Calculated properties

At the DFT-HSE06 level, BaAg2SnS4 in I222, #23 shows an electronic part of the relative permittivity (εel) of 5.58, an optical refractive index of 2.36, a n_max − n_min of 0.196, a reflectance R (hν < Eg) of 0.164 and an electronic part of the polarisability (αel) of 29.3 Å³ per formula unit.
At the r²SCAN and r²SCAN+rVV10 level, Ag2GeTeS2 in Imm2 shows an electronic part of the relative permittivity (εel) of 9.28, an ε_ionic of 2.93, an optical refractive index of 3.05, a n_max − n_min of 0.434, a reflectance R (hν < Eg) of 0.256 and an electronic part of the polarisability (αel) of 26.1 Å³ per formula unit.
At the DFT-HSE06 level, BaAgSeF in P4/nmm, #129 shows an electronic part of the relative permittivity (εel) of 4.91, an optical refractive index of 2.21, a n_max − n_min of 0.260, a reflectance R (hν < Eg) of 0.143 and an electronic part of the polarisability (αel) of 12.1 Å³ per formula unit.
According to DFT-HSE06, Ho2CuGe4O12 in P-1, #2 has an electronic part of the relative permittivity (εel) of 3.23, an optical refractive index of 1.80, a n_max − n_min of 0.070, a reflectance R (hν < Eg) of 0.081 and an electronic part of the polarisability (αel) of 25.3 Å³ per formula unit.
At the DFT-HSE06 level, CuMg(SeO4)2 in P2_1/c, #14 shows an electronic part of the relative permittivity (εel) of 2.97, an optical refractive index of 1.72, a n_max − n_min of 0.069, a reflectance R (hν < Eg) of 0.071 and an electronic part of the polarisability (αel) of 14.3 Å³ per formula unit.
According to DFT-HSE06, Rb3TaS4 in Pnma, #62 has an electronic part of the relative permittivity (εel) of 3.39, an optical refractive index of 1.84, a n_max − n_min of 0.021, a reflectance R (hν < Eg) of 0.088 and an electronic part of the polarisability (αel) of 26.7 Å³ per formula unit.
At the DFT-HSE06 level, TiTaO4 in P2_1/c, #14 shows an electronic part of the relative permittivity (εel) of 5.02, an optical refractive index of 2.24, a n_max − n_min of 0.141, a reflectance R (hν < Eg) of 0.147 and an electronic part of the polarisability (αel) of 9.38 Å³ per formula unit.
According to DFT-HSE06, CaHAsO4·2H2O in Cc, #9 has an electronic part of the relative permittivity (εel) of 2.53, an optical refractive index of 1.59, a n_max − n_min of 0.017, a reflectance R (hν < Eg) of 0.052 and an electronic part of the polarisability (αel) of 10.2 Å³ per formula unit. As measured, CaHAsO4·2H2O (Cc) has a refractive index of 1.589 (pharmacolite, at 589 nm, single listed index).
At the r²SCAN+U and HSE06 level, ZnNiF5 in C2/c, #15 shows an electronic part of the relative permittivity (εel) of 2.86, an ε_ionic of 4.57, an optical refractive index of 1.69, a n_max − n_min of 0.212, a reflectance R (hν < Eg) of 0.066 and an electronic part of the polarisability (αel) of 7.43 Å³ per formula unit.
According to DFT-HSE06, A-La2O3 has an electronic part of the relative permittivity (εel) of 4.16, an optical refractive index of 2.04, a n_max − n_min of 0.027, a reflectance R (hν < Eg) of 0.117 and an electronic part of the polarisability (αel) of 10.1 Å³ per formula unit. In experiments on it, the electronic permittivity is 4 (refractive index squared) and the refractive index is 2.03 (at 589 nm).
At the DFT-r2SCAN level, K3Na4Si3(BF4)F18 in Imm2, #44 (remark: has imaginary modes) shows an electronic part of the relative permittivity (εel) of 1.82, an optical refractive index of 1.35, a n_max − n_min of 0.003, a reflectance R (hν < Eg) of 0.022, an electronic part of the polarisability (αel) of 21.9 Å³ per formula unit and a highest longitudinal-optic (LO) polar mode frequency of 1124 cm-1.
According to DFT-HSE06, Ba2In2O5 in P4/mmm, #123 has an electronic part of the relative permittivity (εel) of 4.11, an optical refractive index of 2.03, a n_max − n_min of 0.111, a reflectance R (hν < Eg) of 0.115 and an electronic part of the polarisability (αel) of 18.0 Å³ per formula unit.
At the r²SCAN+U and HSE06 level, KNiAl2(PO4)3·2H2O in C2/c, #15 shows an electronic part of the relative permittivity (εel) of 2.45, an ε_ionic of 4.69, an optical refractive index of 1.57, a n_max − n_min of 0.025, a reflectance R (hν < Eg) of 0.049 and an electronic part of the polarisability (αel) of 21.2 Å³ per formula unit.
At the DFT-r2SCAN level, Ba3In4O9 in R32, #155 (remark: has imaginary modes) shows an electronic part of the relative permittivity (εel) of 4.31, an optical refractive index of 2.07, a n_max − n_min of 0.048, a reflectance R (hν < Eg) of 0.122, an electronic part of the polarisability (αel) of 30.9 Å³ per formula unit and a highest longitudinal-optic (LO) polar mode frequency of 678 cm-1.
According to DFT-r2SCAN, SnTe3O8 in Ia-3, #206 has an electronic part of the relative permittivity (εel) of 4.24, an ε_ionic of 60.2, an optical refractive index of 2.06, a n_max − n_min of 0.000, a reflectance R (hν < Eg) of 0.120 and an electronic part of the polarisability (αel) of 22.1 Å³ per formula unit.
According to DFT-r2SCAN, Ba3Mg2Cu2P4 in P-3m1, #164 has an electronic part of the relative permittivity (εel) of 9.40, an ε_ionic of 8.22, an optical refractive index of 3.07, a n_max − n_min of 0.347, a reflectance R (hν < Eg) of 0.258 and an electronic part of the polarisability (αel) of 46.7 Å³ per formula unit.